Simulation summary

Crystal	Symmetry	Case	Theory	Remark	Result
rutile SnO$_{2}$	P4$_{2}$/mnm	F$_\text{O}$-Zn$_\text{Sn}$, charge -1, atom: Sn with 5 O at 1.99 to 2.09 Å and 1 F at 2.13 Å, 2.1 Å from the defect	r2SCAN ΔSCF	such values missed their lab check, which had only other elements	Sn 3d binding energy shift with respect to the pristine bulk -0.12 eV; initial-state Sn 3d binding-energy shift with respect to the pristine crystal -0.15 eV; final-state relaxation contribution to the Sn 3d BE shift from the perfect-lattice value 0.03 eV
copper as an impurity at the Σ = 11 (332) symmetrical tilt boundary about [1$\bar{1}$0] in b.c.c. molybdenum	-	on Mo sites, solute coverage 4.3 atoms/nm²	LAK + Landauer transport	the same calculation in r2SCAN missed its lab check on pure metals' clean boundaries; may not be converged	change in specific resistance relative to the clean grain boundary -0.050 fΩ m²; AR 0.907 fΩ m²; mean electron reflectivity 51.2 %; area-normalized Landauer conductance 0.5641 ×10¹⁵ S/m²
As_Se in free-standing monolayer 2H-MoSe$_{2}$	-	-	HSE06	a lower bound, as the guest's own compounds aren't counted; not checked against measurements	ΔH$_{f}$(q = 0), Mo-rich, As referenced to its elemental solid 0.66 eV; ΔH$_{f}$(q = 0), Se-rich, As referenced to its elemental solid 1.81 eV
non-polar orthorhombic (Pbcn) HfO2 with Sc on 3.12% of the cation sites and Nb on 3.12% of the cation sites	-	stress-free, one quasi-random Hf30ScNbO64 cell	HSE06 on r2SCAN+rVV10 geometries	not checked against measurements	highest occupied electronic level measured from that of the polar Pca2_1 structure, with energies lined up at the anions -0.37 eV; ΔE$_{CBM}$ vs polar Pca21 phase (anion alignment) 0.20 eV